| Crystal | Symmetry | Functional | Mean formation energy of a set of vacancies [eV] |
|---|---|---|---|
| CaPdZn | Pnma | r²SCAN | 1.21 |